{"compound": "Fe3B(010) surface", "space_group": "No. 62", "system": "16.3 Å thick", "method": "GAM", "electronic DOS in a window of about ±0.2 eV centered on the Fermi energy [states/eV per atom]": 0.694, "spin polarization near the Fermi level [%]": -56.31, "maximum spin magnetic moment on a single atom [Bohr magnetons]": 2.771}
{"compound": "ScAl2(11-20) surface", "space_group": "No. 191", "system": "6.7 Å thick", "method": "mBEEF", "electronic DOS in a window of about ±0.2 eV centered on the Fermi energy [states/eV per atom]": 0.616}
{"compound": "Cu3Si", "space_group": "Pm-3m", "method": "HSE03", "electronic DOS in a window of about ±0.2 eV centered on the Fermi energy [states/eV per atom]": 0.226, "average Fermi velocity [10⁵ m/s]": 12.36}
{"compound": "Fe2P(100) surface", "space_group": "No. 62", "system": "11.0 Å thick", "method": "rMS-RPBEl", "electronic DOS in a window of about ±0.2 eV centered on the Fermi energy [states/eV per atom]": 0.618, "spin polarization near the Fermi level [%]": -19.20, "maximum spin magnetic moment on a single atom [Bohr magnetons]": 2.597}
{"compound": "Ru2CoNi(11-20) surface", "space_group": "No. 187", "system": "7.8 Å thick", "method": "HSE06", "electronic DOS in a window of about ±0.2 eV centered on the Fermi energy [states/eV per atom]": 0.348, "spin polarization near the Fermi level [%]": -8.50, "maximum spin magnetic moment on a single atom [Bohr magnetons]": 2.272}
{"compound": "Ti2MoGe2Si4(001) surface", "space_group": "No. 21", "system": "19.6 Å thick", "method": "HSE06", "electronic DOS in a window of about ±0.2 eV centered on the Fermi energy [states/eV per atom]": 0.438}
{"compound": "SrMgPd4Sn2(11-20) surface", "space_group": "No. 166", "system": "4.5 Å thick", "method": "PBEsol", "remark": "doubtful", "electronic DOS in a window of about ±0.2 eV centered on the Fermi energy [states/eV per atom]": 0.525}
{"compound": "Mg2RhAl3", "space_group": "P63/mmc", "system": "(10-10) surface, 9.1 Å film", "method": "HSE06", "remark": "doubtful", "electronic DOS in a window of about ±0.2 eV centered on the Fermi energy [states/eV per atom]": 0.359}
{"compound": "ZrPdIn2(010) surface", "space_group": "No. 63", "system": "10.4 Å thick", "method": "MS1", "electronic DOS in a window of about ±0.2 eV centered on the Fermi energy [states/eV per atom]": 0.534}
{"compound": "RhCo4(110) surface", "space_group": "No. 139", "system": "3.6 Å thick", "method": "PBEsol", "electronic DOS in a window of about ±0.2 eV centered on the Fermi energy [states/eV per atom]": 1.415, "spin polarization near the Fermi level [%]": -49.51, "maximum spin magnetic moment on a single atom [Bohr magnetons]": 1.879}
{"compound": "NbSiSb", "space_group": "P4/nmm", "system": "(101) surface, 9.9 Å film", "method": "HSE06", "electronic DOS in a window of about ±0.2 eV centered on the Fermi energy [states/eV per atom]": 0.516}
{"compound": "TiNiAs(100) surface", "space_group": "No. 62", "system": "12.3 Å thick", "method": "r2SCAN", "electronic DOS in a window of about ±0.2 eV centered on the Fermi energy [states/eV per atom]": 0.670}